amorphous LaAlO3, reaction La-O + H2 → La-H + H-O of one molecule with one La-O bond, at one 2.68 Å bond picked as typical, with the attacked La bonded to 6 O, and the leaving O to 1 Al and 3 La at angles of 92°, 100° and 141° to the bond, before the molecule comes | r2SCAN+rVV10 (remark: a learned potential made the glass) | Bader effective charge of the La being attacked: 2.19 e | AIM charge on the departing oxygen atom: -1.51 e